{"compound": "zirconium diselenide (ZrSe₂)", "space_group": "R-3m", "method": "r²SCAN+rVV10", "incompressibility [GPa]": 33}
{"compound": "Hf3ZrO8", "space_group": "P1", "method": "r²SCAN", "incompressibility [GPa]": 218}